r2SCAN run on Ba2TiSiP4 (space group Fddd) finished: enthalpy of formation = -1.01 eV per atom